Simulation summary

In4Ag9 (P-43m, #215); DFT-r2SCAN; bulk modulus: 89 GPa